crystal & space group & system & method & result \\
\hline
Sn$_3$Ta$_2$Y$_4$C$_3$ & No. 15 & 119Sn Mössbauer parameters & r2SCAN & mean isomer shift against CaSnO3 or SnO2 2.08 mm/s \\
Cu$_9$Ti$_2$O$_{22}$B$_6$ & No. 2 & - & r2SCAN & elastic constant (C11) 84.9 GPa; elastic constant (C12) 58.2 GPa; elastic constant (C13) 75.1 GPa; elastic constant (C22) 227 GPa; elastic constant (C23) 79.2 GPa; elastic constant (C33) 192 GPa \\
CuRuSr$_2$N & No. 123 & - & r2SCAN & colour CIELAB (L*) 76; colour CIELAB (a*) 0.00; colour CIELAB (b*) -2; colour CIELAB (C*) 2 \\
SnNiMg & No. 129 & - & r2SCAN & absorption of a small sphere in water (400 to 700 nm) 19 μm²/μm³; absorption of a small sphere in water (700 to 1350 nm) 8.6 μm²/μm³ \\
SnRbCsTe$_2$Se & No. 12 & - & r2SCAN+rVV10 & quadrupole coupling size (Rb) 6.59 MHz; highest NQR line (Rb) 3.30 MHz; field gradient Vzz (Sn) -11.1 ×10²¹ V/m²; field gradient's asymmetry (Sn) 0.83; field gradient Vzz (Se) 37.3 ×10²¹ V/m²; field gradient's asymmetry (Se) 0.15 \\
CeRbBr$_5$ & No. 15 & - & r2SCAN+rVV10 & hole mass (at 10° from [10−1]) 3.1 m_e; hole mass (at 14° from [101]) 5.3 m_e; hole mass (along b) 12 m_e \\
AlBa$_3$N$_3$ & No. 14 & - & r2SCAN & gap slope with pressure -18.0 meV/GPa; theoretical gap slope with log volume 1.12 eV; theoretical least direct gap slope with log volume 1.27 eV; hydrostatic bulk modulus 61.8 GPa \\
AlZnLa$_2$ & No. 123 & - & r2SCAN & resistivity times mean free path along worst axis 17.1 ×10⁻¹⁶ Ω m² \\